Formula & Symmetry & System & Theory & Remark & Result & lab value \\
\hline
(10$\bar{1}$1)-oriented Pd$_7$Ag$_6$ surface & R$\bar{3}$m, #166 & d$_{slab}$ = 8.8 Å & PBEsol & - & work function 4.67 eV & - \\
(10$\bar{1}$0)-oriented RhAl$_6$Ge$_2$ surface & P$\bar{6}$2m, #189 & d$_{slab}$ = 17.5 Å & HSE06 & doubtful: it includes the strain energy of another functional's geometry & surface energy 0.80 J/m² & - \\
Si$_{10}$C$_9$Br & Cm, #8 & pair in the close arrangement & SevenNet-l3i5 (machine-learned potential) & doubtful: the cells may differ in a second way, such as a distortion that only some of them made, so their differences needn't come from the stated change & interaction energy of the pair (negative for attraction) 0.991 eV & - \\
ordered MgAl$_{0.5}$Ga$_{1.5}$O$_4$ & R$\bar{3}$m, #166 & - & PBEsol & - & formation energy -2.45 eV per atom & - \\
AlB2-type YB$_2$ & P6/mmm, #191 & - & AM05 & - & density of states within about 0.4 eV of the Fermi level 0.341 states/eV per atom & - \\
HfSnS2Te2 & P2/m & - & SOGGA & - & density of states within about 0.2 eV of the Fermi level 0.185 states/eV per atom & - \\
CrNi$_4$ & I4/m, #87 & - & r²SCAN+rVV10 & - & density of states within about 0.2 eV of the Fermi level 1.199 states/eV per atom & - \\
Na$_2$AgPbCl$_6$ & R3, #146 & F$_{Cl}$ center (site 2 of 2), 1 of 24 replaced & HSEsol & doubtful: the cells may differ in a second way, such as a distortion that only some of them made, so their differences needn't come from the stated change & density of states within about 0.4 eV of the Fermi level 0.167 states/eV per atom & - \\
(11$\bar{2}$0)-oriented ordered Mg$_{0.2}$Cd$_{0.8}$Se$_{0.4}$Te$_{0.6}$ surface & R3m, #160 & d$_{slab}$ = 8.9 Å & HSE03 & - & ionization potential 5.95 eV & - \\
Ti$_3$Mo$_3$Ru$_7$ & R3m, #160 & W$_{Mo}$ center (next to 4 Mo and 12 Ru), 1 of 12 replaced & r²SCAN-L & - & density of states within about 0.4 eV of the Fermi level 1.189 states/eV per atom & - \\
Ba2Ru7O18 & P-1 & S substituting for O (site 8 of 9), 1 in 18 & mTASK & doubtful & density of states within about 0.4 eV of the Fermi level 0.291 states/eV per atom; spin polarisation near the Fermi level -19.03 %; net spin moment of the cell 2.392 μB; largest spin moment on one atom 1.829 μB & - \\
(10$\bar{1}$0)-oriented NiAs-type BaO surface & - & d$_{slab}$ = 6.5 Å & BLYP & - & ionization potential 0.99 eV & BaO (Fm-3m): ionisation energy 5 eV (photoemission threshold) \\
TiNb$_2$WAl$_{12}$ & Cmm2, #35 & neutral v$_{Al}$ center (next to 8 Al, 3 Nb and 1 W), 48-atom supercell & PBEsol & - & density of states within about 0.4 eV of the Fermi level 0.285 states/eV per atom & - \\
Y$_6$MnSn$_2$ & P$\bar{6}$2m, #189 & - & HSE06 & - & net magnetic moment 0.02 μB per atom & - \\
Nb$_2$Mn$_3$Ge & R$\bar{3}$m, #166 & neutral v$_{Ge}$ center, 24-atom supercell & revTPSS & - & density of states within about 0.4 eV of the Fermi level 1.165 states/eV per atom; spin polarisation near the Fermi level 19.66 %; largest spin moment on one atom 1.868 μB & - \\
CaBi$_2$S$_4$ & R$\bar{3}$m, #166 & 2D sheet, 1 layer thick & HISS & - & calculated band gap 2.59 eV & - \\